Computed values

[a test of r²SCAN's magnetic order (no splitting calculated)] CuCr3S5 in Pna21: mean altermagnetic splitting in HSE06 = 0.000 eV
[r²SCAN+rVV10] IrSnS4 in #6: volume = 19.5 Å³/atom
[r2SCAN meta-GGA] MoRuPdO6 in #1: density = 6.41 g/cm³, energy above competing phases = 53 meV/atom
[r²SCAN+U] MoPO4 in #2: density = 4.59 g/cm³
[r²SCAN+U] Re3Ti5Ca8O24 in #2: bulk modulus = 193 GPa
[r²SCAN+U] RuCrFe2O6 in #146: volume = 10.2 Å³/atom
[r²SCAN+rVV10] TlGaSe in C2/m, no spin: volume = 28.2 Å³/atom
[vdW-DF3-opt2] BiMgSrNaTe in #129: density = 4.94 g/cm³, energy above competing phases = 19 meV/atom
[r2SCAN meta-GGA] Co3Fe5Hf2Sc2 in #187: net moment = 1.08 μB/atom
[r²SCAN+rVV10] Sn3CrP4 in #147: energy of formation = -0.12 eV/atom
[r²SCAN+rVV10] V3As2Se3 in #6 (remark: the magnetic order is undecided): net moment = 0.03 μB/atom
[r²SCANh] RhLiS2 in #166: theoretical least direct gap = 2.05 eV, density = 4.56 g/cm³, energy above competing phases = 47 meV/atom
[HSE06 hybrid DFT] NiSrF6 in #148: theoretical least direct gap = 4.11 eV, density = 4.36 g/cm³, energy above competing phases = -39 meV/atom
[r²SCAN+U] orthorhombic lanthanum titanium trioxide in #62: energy of formation = -3.58 eV/atom
[r2SCAN meta-GGA] GaCr6MgLiC3 in #40: density = 5.09 g/cm³, energy above competing phases = 115 meV/atom, cohesive energy = 4.11 eV/atom, states at Fermi level = 0.44 per eV per atom
[r2SCAN meta-GGA] Fe2CrV3 in #123: bulk modulus = 114 GPa